transition-state theory on rev-vdW-DF2//r2SCAN+rVV10 predicts that the reaction [C6H5S]* + MoO2Cl2 → Cl* + [C6H5S]MoO2Cl at a full inhibitor layer of benzenethiol (bound by PhSH + NH2* → C6H5S* + NH3; 3.4 per nm²) on amorphous Si$_3$N$_4$ with 4.3×10¹⁴ cm⁻² NH$_2$ and 4.3×10¹⁴ cm⁻² NH (surface cell area 1.16 nm², p = 10 Pa) (remark: not checked against measurements; its edge-sharing tetrahedra may be unusually reactive; one patch of a glass that a learned potential made; the slab has a lower form; with estimated vibrations) has a log10(r$_{net}$ / s⁻¹) per site at 250 °C, competing reactions neglected of -11.9, a log10(r$_{net}$ / s⁻¹) per site at 400 °C, competing reactions neglected of -9.5 and a log10(r$_{net}$ / s⁻¹) per site at 550 °C, competing reactions neglected of -8.0. transition-state theory on r2SCAN+rVV10 gives the reaction O-H* + HfI4 → O-HfI3* + HI at a full inhibitor layer of bis(dimethylamino)dimethylsilane (bound by SiMe2(NMe2)2 + H* → SiC4H12N* + C2H7N; 2.1 per nm²) on amorphous SiO$_2$ with 4.1 OH/nm² (surface cell area 1.45 nm², p = 10 Pa) (remark: not checked against measurements; one patch of a glass that a learned potential made; the slab has a lower form; with estimated vibrations) a log10(r$_{net}$ / s⁻¹) per site at 150 °C, competing reactions neglected of -0.6, a log10(r$_{net}$ / s⁻¹) per site at 250 °C, competing reactions neglected of -0.8 and a log10(r$_{net}$ / s⁻¹) per site at 350 °C, competing reactions neglected of -1.0.